Simulation summary

Calculations on Li2AlGaTe4 (space group I-4, tetragonal) with WC (remark: doubtful: it includes the strain energy of another functional's geometry) yield a mixing energy relative to LiGaTe2 and LiAlTe2 in the I-42d structure of 0.736 meV atom⁻¹.

Calculations on lithium nitride hydride (space group I4_1/a, tetragonal) with RPBE yield a formation energy per atom of -0.39 eV/atom.

With PBE+D3, we obtain for a silicon substitutional on aluminum in InAlP2 (space group P3m1, trigonal) (on 1 of 9 sublattice sites) (remark: doubtful: it includes the strain energy of another functional's geometry) a substitution energy E_sub of 1.80 eV.

Calculations on B2 CoAl (space group Pm-3m) with PW91 (remark: doubtful) yield a N(E) within ~0.4 eV of E_F of 0.419 states/eV per atom.

Calculations on the (11-20) surface of R8 germanium (H-terminated 12.5 Å slab) with DFT (PBE) yield a film thickness t between the outermost non-hydrogen atom centers of 11.99 Å and a smallest separation between two non-hydrogen atoms of 2.436 Å.

Calculations on MgSn3O4 (space group I4mm, tetragonal) with PBEsol+D3 yield a min. optical phonon freq. at Γ (imag. as negative) of 80.19 cm-1.

Calculations on the (110) surface of IrRhAl2 (space group P4/mmm) (4.2 Å film) with optB88-vdW yield a vacuum work function of 5.23 eV.

With r²SCAN+D3(BJ), we obtain for an indium substitutional on magnesium (next to 3 Bi and 3 Sb) in Mg3SbBi (space group P3m1, trigonal) (1-in-18 doping, with -0.8% equibiaxial strain parallel to (0001)) a substitution energy E_sub of 1.11 eV.

With DFT (PBE), we obtain for a sheet of PbSe (space group Cmcm) (3 layers) an ionization energy of 4.33 eV.

Calculations on the (100) surface of MnAs (space group Pnma) (8.1 Å film) with PET-OMat-S (machine-learned potential) yield an E_surf of 1.59 J/m2.

With SCAN, we obtain for B substituting for Si (next to 4 N) in La2Si3N4O3 (space group P-421m) (16.7% B) a computed largest E_g near the Fermi energy of 2.751 eV and a computed energy of the lowest unoccupied state relative to the highest occupied state of 0.000 eV.

Calculations on a bismuth substitutional on zirconium in Mg2Zr3O8 (space group P6_3mc, hexagonal) (on 1 of 6 sublattice sites) with r2SCAN meta-GGA (remark: doubtful) yield a total magnetic moment per cell of 0.123 μ_B and a largest atomic spin magnetic moment of 0.026 μ_B.

With DFT (PBE), we obtain for the (100) surface of CoCuAl (space group I4mm) (5.7 Å film) a computed E_g of 0.00 eV.

Calculations on SnSi (space group Imm2) with HSE06 hybrid DFT yield a computed E_g of 0.38 eV.

Calculations on an antimony substitutional on tellurium (site 4 of 7) in WMo3SeTe7 (space group P3m1, trigonal) (14.3% Sb substitution) with rVV10 (remark: doubtful) yield a total magnetic moment per cell of 0.337 μ_B and a largest atomic spin magnetic moment of 0.200 μ_B.

With PBE+D3(BJ), we obtain for a niobium substitutional on zirconium in ZrPtS4 (space group P3m1, trigonal) (on 1 of 4 sublattice sites) a computed energy of the lowest unoccupied state relative to the highest occupied state of 0.000 eV.

With r2SCAN meta-GGA, we obtain for a hafnium substitutional on zirconium in ZrV2 (space group I4_1/amd, tetragonal) (1-in-8 doping, with -1.2% equibiaxial strain parallel to (001)) (remark: doubtful: it includes the strain energy of another functional's geometry) a substitution energy E_sub of -0.10 eV.

With DFT (PBEsol), we obtain for the (100) surface of Zn5SeTe4 (space group Imm2) (8.5 Å film) a CBM depth below vacuum of 3.43 eV.

With DFT (PBEsol), we obtain for an oxygen substitutional on nitrogen in WMoN2 (space group P6_3/mmc, hexagonal) (on 1 of 16 sublattice sites) a N(E) within ~0.4 eV of E_F of 0.405 states/eV per atom.

With PW91, we obtain for Heusler LiPd2Ga (space group Fm-3m, cubic) a N(E) within ~0.2 eV of E_F of 0.435 states/eV per atom and an avg. Fermi velocity v_F of 6.396 10⁵ m/s.

With revPBE, we obtain for the (100) surface of SrCu2O3 (space group Cmmm, orthorhombic) (t_film = 8.0 Å) an ionization energy of 4.14 eV.

With DFT (PBEsol), we obtain for the (100) surface of TaNb3N4 (space group Imm2, orthorhombic) (t_film = 4.4 Å) an average nearest-neighbour interatomic distance of 2.025 Å, a height difference between the highest and lowest nuclei in the film of 2.931 Å and a shortest nearest-neighbor distance of 1.977 Å.

With DFT (PBEsol), we obtain for the (10-10) surface of PtAu (space group R-3m, rhombohedral) (t_film = 4.9 Å) an E_surf of 1.55 J/m2.

With HSE06+D3(BJ), we obtain for the (11-20) surface of CdHgSSe (space group R3m, rhombohedral) (t_film = 8.6 Å) a computed minimum direct band gap of 1.886 eV.

With r²SCAN+rVV10, we obtain for the (110) surface of YScN2 (space group P4/mmm, tetragonal) (t_film = 4.7 Å) (remark: doubtful: it includes the strain energy of another functional's geometry) an E_surf of 1.26 J/m2.

With PW91, we obtain for the (110) surface of HfTiSi4 (space group F222, orthorhombic) (t_film = 4.3 Å) a N(E) within ~0.2 eV of E_F of 0.493 states/eV per atom.

With HSE06 hybrid DFT, we obtain for a (10-10) surface slab of trisodium bismuthide (thickness ~9 Å, Li replacing the outermost Na atoms) a CBM depth below vacuum of 3.29 eV.

Calculations on the (110) surface of CaMgGe (space group F-43m) (4.8 Å film) with r2SCAN meta-GGA yield an E_surf of 0.70 J/m2.

Calculations on the (11-20) surface of PtSeTe (space group P3m1) (9.8 Å film) with DFT (PBEsol) yield a N(E) within ~0.2 eV of E_F of 0.287 states/eV per atom.

Calculations on the (010) surface of ZrPtGe2 (space group Pmn2_1, orthorhombic) (t_film = 18.6 Å) with DFT (PBEsol) yield an E_surf of 1.32 J/m2.

Calculations on a neutral vacant germanium site in Ge3Si3N8 (space group P-6, hexagonal) (28-site supercell) with DFT (PBEsol) yield a total magnetic moment per cell of 3.938 μ_B.

Calculations on a 2D sheet of Mo3Se4S2 with DFT (PBE) yield a CBM depth below vacuum of 3.96 eV.